- RbLaSTe in R3m: PBEsol bulk modulus 33 GPa
- Ca6Ni3Pd2Rh intermetallic in Immm, #71: PET-OMat-S (machine-learned potential) bulk modulus 55 GPa
- WNi6Sn intermetallic in P4/mmm, #123: HSE06 bulk modulus 208 GPa
- TiV5C4N2 in C2: PBEsol (remark: doubtful: it relaxed to a cell whose proportions differ from the given one's by over 8%) bulk modulus 316 GPa
- AgGeSb in P63mc, #186: PBEsol bulk modulus 69 GPa
- titanium tantalum silicide TiTa2Si2 in P4/mbm, #127: PET-MAD-S 1.6 (machine-learned potential) bulk modulus 169 GPa
- Mg3BN3 in P4/mmm, #123: vdW-DF-cx bulk modulus 119 GPa
- strontium iron hydride Sr2FeH6 in Fm-3m, #225: PET-OMAD-S (machine-learned potential) bulk modulus 49 GPa